DFT results

LaY3Al8 (P-4m2)
functional: DFT-PBE
density of states within about 0.4 eV of the Fermi level: 0.530 states/eV per atom